Simulation summary

Q: What does DFT-r2SCAN give for rhombohedral AsCuRb5Sb (space group R3m)?
A: The lowest zone-center optical phonon frequency (negative if imaginary) is 36.94 cm⁻¹.

Task: estimate the DFT-r2SCAN result for trigonal AlIn2N3 (space group P3m1) (-1% isotropic strain within the (0001) plane).
Answer: E_strain 2.979 meV atom⁻¹ and ⟨σ∥⟩ (tension positive) -3.250 GPa